DFT results

Task: estimate the transition-state theory on optB88-vdW//r2SCAN+rVV10 result for the reaction Ru(C6H6)(chd) → Ru(C6H6)* + chd (with further changes of bonds; Ru(C6H6)(chd) = (benzene)(1,3-cyclohexadiene)ruthenium) on methyl-terminated amorphous SiO2 with residual OH (2.8 Si-CH3 and 1.4 OH per nm²), a model of SiOCH (1.45 nm² surface unit cell, gas-phase pressure of 10 Pa) (remark: r2SCAN+rVV10 missed its lab check on sticking probabilities; a lower path may exist; one patch of a glass that a learned potential made; other bonds change too; the adsorbed product is no minimum; the slab may have a lower form; with estimated vibrations).
Answer: base-10 logarithm of the per-site net rate in s⁻¹ at 150 °C, assuming no competing reactions -14.2, base-10 logarithm of the per-site net rate in s⁻¹ at 250 °C, assuming no competing reactions -11.9, base-10 logarithm of the per-site net rate in s⁻¹ at 350 °C, assuming no competing reactions -10.4 and base-10 logarithm of the per-site net rate in s⁻¹ at 450 °C, assuming no competing reactions -9.3

Q: What does scalar-relativistic PBE0 give for an isolated neutral Mn–Xe atom pair (lowest-lying state found, classical elastic scattering, repulsive part of the interaction, vs. relative kinetic energy) (remark: not checked against measurements)?
A: The σ_m at 100 eV is 4.66 Å², the σ_m at 300 eV is 2.86 Å², the σ_m at 1000 eV is 1.51 Å² and the σ_m at 3000 eV is 0.790 Å².

Q: What does LAK on r2SCAN geometries give for a Zn atom (bonded to 4 O; 2.91 Å from the defect) at interstitial H (charge +1; as a hydroxyl; nearest metals Zn at 2.4 Å, In at 2.5 Å, In at 2.8 Å, Ga at 2.9 Å and Zn at 2.9 Å) in amorphous In-Ga-Zn oxide (In:Ga:Zn = 1:3:2) (remark: such values missed their lab check; a learned potential made the glass)?
A: The ⁶⁷Zn quadrupole coupling C_Q (eQV_zz/h) is 19.2 MHz.

Task: estimate the PBEsol + non-self-consistent spin-orbit coupling on rescaled r2SCAN geometries result for an unsupported Ø 0.6 nm nanowire with [111] axial orientation, made of molybdenum (Im-3m) (periodic cell of 5 atoms, current parallel to the wire, at 300 K) (remark: not checked against measurements).
Answer: G_ball (ΔE_F = -0.2 eV) 5.75 G₀, G_ball (ΔE_F = -0.1 eV) 5.89 G₀, G_ball (ΔE_F = +0.1 eV) 6.00 G₀ and G_ball (ΔE_F = +0.2 eV) 6.23 G₀

Q: What does RPBE on rescaled r2SCAN geometries give for the bound B–vacancy pair, with the vacancy on the Al site, in titanium aluminide (P4/mmm) (remark: not checked against measurements; run without spin, though r2SCAN would give the crystal moments)?
A: The log10 of the vacancy concentration per host atom required to trap 50% of the B at 100 °C is -16.5, the log10 of the vacancy concentration per host atom required to trap 50% of the B at 400 °C is -10.0 and the log10 of the vacancy concentration per host atom required to trap 50% of the B at 800 °C is -7.1.

Task: estimate the rev-vdW-DF2//r2SCAN+rVV10 result for monolayer MoS2, after replacing 5.7 S per nm² by O (1.40 nm² cell).
Answer: modification-induced vacuum level shift, measured against the potential deep inside the slab 0.61 eV

Task: estimate the r2SCAN+rVV10 result for rock-salt MgO with 1 Be for Mg in 16 formula units ((001) film at 0% biaxial strain, space group R3m) (remark: not checked against measurements).
Answer: energy of the strained cell relative to the stress-free cell 0.0 meV per formula unit and average in-plane normal stress (positive in tension) 0.0 GPa

Task: estimate the HSE06 result for carbon in an interstitial position in silicon-I (charge -1, spin 1/2, about Cs symmetry, nucleus: Si with 1 C at 1.80 Å and 3 Si at 2.33 to 2.44 Å, 3.02 Å from the atom with the most spin) (remark: the isotropic part lacks core polarization).
Answer: weakest principal silicon-29 hyperfine coupling -67.5 MHz, ²⁹Si principal hyperfine coupling constant (intermediate in magnitude) -68.4 MHz and silicon-29 hyperfine interaction along the principal axis of strongest coupling -71.7 MHz

Q: What does CCSD(T)//ωB97X-D3(BJ) give for the gas-phase dissociative electron attachment e⁻ + Ru(CO)3(N2) → Ru(CO)2(N2)⁻ + CO (remark: not checked against measurements; some of this molecule's thresholds have a large triples correction)?
A: The thermochemical threshold at 0 K is 0.13 eV.

Task: estimate the r²SCAN result for an In atom (neighbours O at 2.10, 2.11, 2.12, 2.16 and 2.21 Å; nearest metal Zn at 2.92 Å; 2.45 Å from the defect) at an O vacancy (charge +1; the missing O was bonded to 1 In, 2 Ga and 1 Zn; nearest metals Ga at 1.8 Å, Zn at 2.3 Å, Ga at 2.4 Å, In at 2.5 Å and Ga at 3.6 Å) in amorphous In-Ga-Zn oxide (In:Ga:Zn = 1:2:1) (remark: not checked against measurements; a learned potential made the glass; this method's Ga and In couplings were 30 to 70% too small in two measured radicals; the isotropic part lacks core polarization; this form is never the stable one in HSE06).
Answer: a_iso(¹¹⁵In) 89.0 MHz, principal value of A(¹¹⁵In) with the smallest magnitude 83.0 MHz, second-strongest principal hyperfine coupling to the indium-115 nucleus 83.0 MHz and largest-magnitude eigenvalue of the In-115 hyperfine matrix 100 MHz

Task: estimate the r2SCAN+rVV10 result for the reaction Si-OH + NH3 → Si-NH2 + H2O of one molecule with one Si-OH bond in Si36O75H6 model of amorphous SiO2 with a 1:6 OH-to-Si ratio (single reaction site chosen for low E_product, 1.62 Å bond, first shell of attacked Si: 4 O, of leaving O: 1 H and 1 Si, θ(Si–O–H) = 114°) (remark: barely checked against measurements; the glass is a bond-switching model; probably about 0.2 eV too low, to judge by coupled cluster on molecules; the highest of 2 saddles).
Answer: TS energy (relative to the isolated molecule and bare glass) 1.14 eV

Q: What does HSE06 on r2SCAN geometries give for a Zn atom (bonded to 3 O; to 4 O without the defect; 3.18 Å from the defect) at interstitial H (charge -1; as a hydroxyl; nearest metals In at 2.5 Å, In at 2.5 Å, In at 2.7 Å, Zn at 2.8 Å and Zn at 2.8 Å) in a-InGaZnO4 model prepared by cooling at 3 K/ps (remark: such values missed their lab check; a learned potential made the glass; it may ionize in a larger cell; metals trap two of the electrons, and in HSE06 such forms are almost never as stable as charge +1; includes a lasting rearrangement of the glass)?
A: The ⁶⁷Zn quadrupole coupling C_Q (eQV_zz/h) is 47.9 MHz.

Q: What does r2SCAN-D4//ωB97X-D3(BJ) give for dissociative electron ionisation of an isolated GeCl2Br molecule giving neutral GeCl2, Br⁺ and 2 outgoing electrons (remark: not checked against measurements)?
A: The thermochemical threshold at 0 K is 13.43 eV.

Q: What does LAK on r2SCAN geometries give for an O atom (bonded to 3 In; 3.58 Å from the defect) at an O vacancy (charge 0; the missing O was bonded to 4 In; nearest metals In at 1.8 Å, In at 2.2 Å, In at 2.9 Å, In at 3.0 Å and In at 3.1 Å) in glassy In2O3 (remark: such values missed their lab check; a learned potential made the glass; it may ionize in a larger cell; includes a lasting rearrangement of the glass; the sign means little, as η is near 1)?
A: The ¹⁷O C_Q is 2.89 MHz.

Task: estimate the HSE06 on r2SCAN+rVV10 geometries result for a free-standing (100) film of 3 cation layers cut from body-centred tetragonal (P42/mnm) GaN (indexed on a 5.5 × 5.5 × 3.2 Å cell, bare) (remark: not checked against measurements; the k-mesh can miss a band edge).
Answer: average ionization potential of the two surfaces 6.23 eV, electron affinity averaged over both surfaces 3.04 eV and theoretical band gap (counting any surface states) 3.18 eV

Task: estimate the HSE06 result for Rh3Te8 (R-3) (r2SCAN structure) (remark: without dispersion, so weakly bound layers or chains may lie too far apart).
Answer: a-axis ρ₀λ figure of merit in the constant-mean-free-path approximation 30.6 ×10⁻¹⁶ Ω m², ρ₀λ product along c (constant mean free path approximation) 101 ×10⁻¹⁶ Ω m² and resistivity × mean free path (constant MFP, based on direction-averaged conductivity) 39.8 ×10⁻¹⁶ Ω m²

Q: What does r²SCAN give for RhAl (Pm-3m) (in shear on (112) along [-1-11], other stresses relaxed) (remark: not checked against measurements)?
A: The shear strain (engineering) at peak stress is 31.5 %.

Q: What does PBEsol give for wurtzite GaN alloyed with Sr and Sn at 8.33% and 8.33% of the cation sites, respectively (fully relaxed, one Ga40Sr4Sn4N48 SQS, uniform switching through the layered hexagonal (P6_3/mmc) structure) (remark: the same calculation in r2SCAN+rVV10 missed its lab check; real films switch at far lower fields)?
A: The theoretical intrinsic coercivity from the steepest slope of the polarization-reversal path, forward is 37.6 MV/cm and the theoretical intrinsic coercivity from the steepest slope of the polarization-reversal path, backward is 34.8 MV/cm.

Q: What does r2SCAN+rVV10//rev-vdW-DF2 give for the reaction Ir(C2H4)2Cp(g) + 19/2 H2(g) → Ir(s) + C2H4(g) + 7 CH4(g) (remark: this method missed its lab check, putting depositions too far uphill)?
A: The E_elec(products) − E_elec(reactants) is -9.32 eV, the reaction free energy ΔG(T = 200 °C, p_i = 1 bar for each gas) is -6.99 eV, the reaction free energy ΔG(T = 300 °C, p_i = 1 bar for each gas) is -6.79 eV and the reaction free energy ΔG(T = 400 °C, p_i = 1 bar for each gas) is -6.56 eV.

Q: What does r²SCAN give for gold (Fm-3m) (under [100] uniaxial tensile stress)?
A: The d(Au–Au) (most elongated Au–Au bond, tensile strain ε = 0%) is 2.917 Å, the d(Au–Au) (most elongated Au–Au bond, tensile strain ε = 1%) is 2.925 Å, the d(Au–Au) (most elongated Au–Au bond, tensile strain ε = 2.5%) is 2.937 Å, the d(Au–Au) (most elongated Au–Au bond, tensile strain ε = 5%) is 2.961 Å and the d(Au–Au) (most elongated Au–Au bond, tensile strain ε = 7.5%) is 2.987 Å.

Task: estimate the HSE06 result for tungsten in an interstitial position in 4H-silicon carbide (lowest-energy configuration for each charge state) (remark: not checked against measurements).
Answer: minimum principal component of the elastic dipole tensor, charge state +2, Fermi level at the valence band maximum (positive for expansion) 16.4 eV, intermediate principal value of the elastic dipole tensor (positive = expansive) for charge state +2, Fermi level at the VBM 25.1 eV and P_1 in the +2 charge state for E_F = E_v (elastic dipole principal values ordered P_1 ≥ P_2 ≥ P_3, positive for dilatation of the crystal) 25.5 eV

Q: What does LAK on r2SCAN geometries give for an O atom (bonded to 3 In; 2.76 Å from the defect) at an O vacancy holding one H (charge +1; as H on metal; the missing O was bonded to 3 In; nearest metals In at 2.0 Å, In at 2.1 Å, In at 2.2 Å, In at 3.7 Å and In at 3.7 Å) in indium gallium oxide (amorphous, 3 In per 1 Ga) (remark: such values missed their lab check; a learned potential made the glass)?
A: The ¹⁷O C_Q is 5.68 MHz.

Task: estimate the harmonic transition-state theory on RPBE//rev-vdW-DF2 result for the elementary step SiClI2* → SiClI* + I* at the Co/Si-terminated (100) surface of CoSi.
Answer: log10(k_1/s⁻¹), forward step, T = 200 °C 10.3, log10(k_1/s⁻¹), forward step, T = 300 °C 10.7, log10(k_1/s⁻¹), forward step, T = 400 °C 11.0 and log10 of the reverse rate constant in s⁻¹ at 300 °C, per site at unit coverages 10.9

Q: What does HSE06 ΔSCF on r2SCAN+rVV10 geometries give for a C atom (bonded to H, C and N; 2.2 Å above the adsorbate-free surface's top heavy atom) of intact adsorbed imidazole on amorphous Al2O3 with 7.2 OH per nm² (coverage 0.90 per nm²) (remark: not checked against measurements; one small patch, and a learned potential made the glass; the surface is metastable, as it has a lower form)?
A: The core-level C 1s binding-energy shift (relative to C bonded to H, C and N in gaseous imidazole, 1.37 and 1.37 Å from its heavy neighbours) is 0.65 eV.